BaMg3Ni (Pm-3m) | DFT (r2SCAN) | average volume per atom 25.9 A^3/atom
KBSe4 (C2/c) | r2SCAN+rVV10 | magnitude of CQ(B) 0.281 MHz | highest zero-field quadrupole resonance frequency of the B nuclei 0.142 MHz
Ba6Ga5N (R-3c) | DFT (r2SCAN) | electric field gradient (EFG) Vzz at barium nuclei -8.68 ×10²¹ V/m² | asymmetry parameter of the electric field gradient at Ba 0.56 | magnitude of CQ(Ba) 49.6 MHz | highest zero-field quadrupole resonance frequency of the Ba nuclei 26.0 MHz | electric field gradient (EFG) Vzz at nitrogen nuclei 1.04 ×10²¹ V/m² | asymmetry parameter of the electric field gradient at N 0.00
AgNi6La12 (Im-3) | DFT (r2SCAN) | electric field gradient (EFG) Vzz at lanthanum nuclei -6.83 ×10²¹ V/m² | asymmetry parameter of the electric field gradient at La 0.40 | magnitude of CQ(La) 34.0 MHz | highest zero-field quadrupole resonance frequency of the La nuclei 7.17 MHz | electric field gradient (EFG) Vzz at nickel nuclei 6.63 ×10²¹ V/m² | asymmetry parameter of the electric field gradient at Ni 0.48
Sn2InSc (P4/mmm) | DFT (r2SCAN) | n(Sc 3d) per atom summed over filled states 1.9 | centroid of the occupied Sc 3d PDOS (EF = 0) -1.49 eV | n(In 5s) per atom summed over filled states 1.4 | centroid of the occupied In 5s PDOS (EF = 0) -4.78 eV | n(In 5p) per atom summed over filled states 1.8 | centroid of the occupied In 5p PDOS (EF = 0) -3.90 eV
FeCrO2Br2 (Pmm2) | r2SCAN+U+rVV10 | Cr–O nearest-neighbor distance 1.97 angstrom | Fe–O nearest-neighbor distance 1.98 angstrom | Cr–Br nearest-neighbor distance 2.48 angstrom | Fe–Br nearest-neighbor distance 2.52 angstrom
MgCaSrSi2O7 (P21) | DFT (r2SCAN) | elastic stiffness constant C11 149 GPa | elastic stiffness constant C12 51.3 GPa | elastic stiffness constant C13 58.0 GPa | elastic stiffness constant C22 156 GPa | elastic stiffness constant C23 77.6 GPa | elastic stiffness constant C33 166 GPa
CoCaP4O12 (C2/c) | r2SCAN+U | max. atomic-sphere spin moment ms 2.65 μB | mean spin-splitting energy over the uppermost 1 eV of the occupied bands 0.016 eV | mean spin splitting ⟨ΔEs⟩ of the empty bands (lowest 1 eV) 0.005 eV | E(best non-AM order) − E(best AM order) 0.0 meV per magnetic atom